Calculated properties

- CH₂CHCHCH adsorbed on the Ir(100) surface: rev-vdW-DF2 (remark: this method missed its lab check) reaction energy of formation from gaseous CH₄ and gaseous H₂ 2.07 eV
- reaction Ni(Me-amd)2(g) + 4 Zn(C2H5)2(g) → Ni(s) + 4 Zn(g) + 10 C2H4(g) + 4 HCN(g) + 7 H2(g), Me-amd: N,N'-dimethylacetamidinate: optB88-vdW//rev-vdW-DF2 (remark: this method missed its lab check, putting depositions too far uphill) ΔE_el for the reaction 14.72 eV, Δ_rG at 200 °C, p_i = 1 bar for every gas -0.12 eV, Δ_rG at 300 °C, p_i = 1 bar for every gas -2.75 eV, Δ_rG at 400 °C, p_i = 1 bar for every gas -5.38 eV
- gas-phase dissociative ionization e⁻ + MnCp(CO)(PH3) → Mn(CO)(PH3) + Cp⁺ + 2 e⁻: ωB97M-V//ωB97X-D3(BJ) (remark: not checked against measurements; a ground state's spin is unsure) thermodynamic threshold energy at 0 K 12.17 eV
- amorphous In-Zn-O with In:Zn = 2:1, O atom (bonded to 3 In; 3.12 Å from the defect) at two interstitial H from a split H2 (charge 0; as one H on metal and a hydroxyl; the metals nearest to either H are Zn at 1.6 Å, Zn at 2.4 Å, In at 2.5 Å, Zn at 2.6 Å and In at 2.7 Å): HSE06 on r2SCAN geometries (remark: such values missed their lab check; a learned potential made the glass) nuclear quadrupole coupling constant C_Q of ¹⁷O 4.57 MHz
- 4H-SiC (P6₃mc), Be(Si)–Cl(C) center, hexagonal (h) C site and quasicubic (k) Si site, spin moment 0 μB (q = +1) and 1 μB (q = 0), metastable at q = +1: r²SCAN (remark: depends on the cell's size; such values missed their lab check) emission bandwidth at 0 K for hole capture by a center of charge 0 0.47 eV
- F-43m AlP host with beryllium incorporated at 3.12% of the aluminum lattice positions (7.6×10²⁰ cm⁻³), periodic neutral impurities, r2SCAN lattice of the undoped host, spin-orbit coupling neglected: LAK on r2SCAN geometries (remark: not checked against measurements) rigid-band Fermi energy measured downward from the valence band edge of the dopant-free host at matched hole density 0.129 eV, D(E_F) for rigid bands of the pure host at matched hole density 8.6e+21 per eV per cm³
- free film of α-PbO2-type (Pbcn) TiO2, Δμ_H2O = -1.0 eV (vs. the gas-phase H2O molecule, 0 K), using only bulk and surface energies: r2SCAN+rVV10 (remark: this method missed its lab check; probably wrong, as the bulk phases come out in the wrong order) thickness above which it is more stable than the rutile (P42/mnm) phase (at that phase's density) 2.1 nm
- Si–N bond cleavage in Si(NHSiH₃)₂(NH₂)-NH₂ (a silicon nitride cluster model) by OH⁻ with N(CH₃)₄⁺ in aqueous solution, 3 more waters included explicitly, 1 mol dm⁻³ etchant with its components already associated, proceeds associatively: ωB97M-V/C-PCM//B3LYP-D4 (remark: this method missed its lab check; the change with temperature is unreliable; ωB97M-V's Si-N barriers are far below those from measured etch rates) decadic logarithm of the Eyring–Polanyi rate per bond in s⁻¹ at 80 °C with the pre-formed etchant complex at 1 mol dm⁻³ 3.6
- the aqueous cleavage of the In-O bond of [In(OH)3-OSi(OH)3]⁻ (a cluster model of a silicate of In) by H2O2 (keeping its O-O bond), 3 further explicit waters, etchant at 1 mol/L, a path on which the metal first binds the new group: LC-ωPBE-D3(BJ)/SMD//B3LYP-D4 (remark: this method missed its lab check; includes the metal's uptake of water; the metal may hold too few waters; forms with a further bridge, which can be much lower, were left out) relative Gibbs energy of the post-reaction complex (25 °C, separated reactants as zero) 12.8 kJ mol⁻¹
- lone Mn atom adsorbed on Rh(111) with both in-plane lattice constants expanded by 3%: transition-state theory on RPBE with PBEsol's prefactor (remark: not checked against measurements; only a scale, as the barrier is under 3 kT) site-to-site jump frequency per path along the easiest direction at 250 °C 1.3e+11 s⁻¹, site-to-site jump frequency per path along the easiest direction at 400 °C 2.4e+11 s⁻¹
- ScAl₇N₈ (Cm), Arᵢ defect, ordered alloy: G0W0@r2SCAN + r2SCAN relaxation energies (remark: the carriers may be the host's own; a lower state may be missing; the guest may have taken a host atom's site; an unsure finite-size correction; the host's gap may be too narrow; not converged with the cell's size; not checked against measurements) (+3/+2) triple donor level above the valence band 1.23 eV
- homogeneous gas reaction in which SnCl₄ and BBr₃ swap ligands to yield SnBrCl₃ and BBr₂Cl: transition-state theory with Eckart tunneling on ωB97M-V//ωB97X-D3(BJ) (remark: not checked against measurements; part of the path wasn't followed, so the barrier may be higher) log10 of the ratio of reaction rate to collision rate at 100 °C in the high-pressure limit -12.0, log10 of the ratio of reaction rate to collision rate at 200 °C in the high-pressure limit -10.6, log10 of the ratio of reaction rate to collision rate at 300 °C in the high-pressure limit -9.7, log10 of the ratio of reaction rate to collision rate at 400 °C in the high-pressure limit -9.1
- CaF2 (Fm-3m), Ba on Ca's site: r²SCAN unpaired electron count at charge 0 0.0, unpaired electron count at charge -1 1, μ_Ba in the PAW sphere at defect charge state q = -1 0.04 μB
- homogeneous gas reaction in which SiHCl₃ and In(CH₃)₃ swap ligands to yield SiHCl₂CH₃ and In(CH₃)₂Cl: transition-state theory with Eckart tunneling on CCSD(T)//ωB97X-D3(BJ) (remark: not checked against measurements; its basis overbinds saddles with such heavy atoms, so the barrier is probably too low) decadic logarithm of the reaction rate constant in cm³ per molecule per second at 100 °C in the high-pressure limit -26.9, decadic logarithm of the reaction rate constant in cm³ per molecule per second at 200 °C in the high-pressure limit -24.6, decadic logarithm of the reaction rate constant in cm³ per molecule per second at 300 °C in the high-pressure limit -23.0, decadic logarithm of the reaction rate constant in cm³ per molecule per second at 400 °C in the high-pressure limit -21.9
- splitting of chemisorbed CH₄ into adsorbed CH₃ and a hydrogen adatom on Al-terminated NiAl(100): rev-vdW-DF2 (remark: not checked against measurements) reaction energy relative to isolated adsorbed species, without coadsorbate interactions -0.66 eV
- the gas-phase oxidative addition Ir(CH2CHCH2)(CO)2 + CH3CH2I → Ir(CH2CHCH2)(C2H5)I(CO)2: ωB97X-D3(BJ) (remark: the path may end in a higher isomer of the product) Hirshfeld charge on Ir in the product 0.18 e